Computed values

r²SCAN+rVV10 run on NaCl-type LaSb finished: density = 6.21 g/cm³, energy above competing phases = -270 meV/atom, cohesive energy = 5.03 eV/atom, states at Fermi level = 0.07 per eV per atom [expt.: cohesive energy = 913 kJ/mol (heats of formation)]
r²SCAN+rVV10 run on FeScSe3 (Ibam) finished: density = 4.76 g/cm³, energy above competing phases = 60 meV/atom, cohesive energy = 4.56 eV/atom
r2SCAN run on CrTe (P4_2/mmc) finished: density = 4.93 g/cm³, energy above competing phases = 206 meV/atom, cohesive energy = 3.08 eV/atom
r²SCAN+U run on Ni2HfO5 (P1) finished: density = 7.41 g/cm³, energy above competing phases = 169 meV/atom
r²SCAN+rVV10 run on TiO(CO3) (Pbca) finished: density = 3.35 g/cm³, energy above competing phases = 31 meV/atom, cohesive energy = 6.35 eV/atom
r2SCAN run on BaPd3Si5 (Cm) finished: density = 5.69 g/cm³, energy above competing phases = 104 meV/atom, cohesive energy = 4.62 eV/atom, states at Fermi level = 0.24 per eV per atom
r²SCAN+rVV10 run on GeSb2S7 (P-42_1m) finished: density = 3.13 g/cm³, energy above competing phases = 251 meV/atom, cohesive energy = 3.15 eV/atom
r2SCAN run on Lu3Ni3Bi4 (I-43d) finished: density = 11.65 g/cm³, energy above competing phases = 107 meV/atom, cohesive energy = 4.12 eV/atom, states at Fermi level = 0.47 per eV per atom
r²SCAN+rVV10 run on ZrNO4 (P-1) finished: density = 3.77 g/cm³, energy above competing phases = 54 meV/atom, cohesive energy = 5.66 eV/atom
r²SCAN+U run on CuFeInO4 (P2/m) finished: density = 6.05 g/cm³, energy above competing phases = 33 meV/atom
r2SCAN run on In2RuO5 (Pnma) finished: density = 6.86 g/cm³, energy above competing phases = 239 meV/atom, cohesive energy = 4.53 eV/atom
r²SCAN+U run on Cu2Co3O5 (P-3m1) finished: density = 6.20 g/cm³, energy above competing phases = 81 meV/atom, states at Fermi level = 0.20 per eV per atom
r²SCAN+U run on YNiNbO5 (C2/m) finished: density = 5.74 g/cm³
r²SCAN+U run on Co3ZrO5 (P21/c) finished: density = 5.90 g/cm³, energy above competing phases = 42 meV/atom
r²SCAN+U run on TiIrF5 (Amm2) finished: density = 6.13 g/cm³, energy above competing phases = 117 meV/atom, states at Fermi level = 0.23 per eV per atom
r²SCAN+rVV10 run on Ni3Ga2Sb4 (P2_1/m) finished: density = 7.87 g/cm³, energy above competing phases = 45 meV/atom, cohesive energy = 3.79 eV/atom, states at Fermi level = 0.35 per eV per atom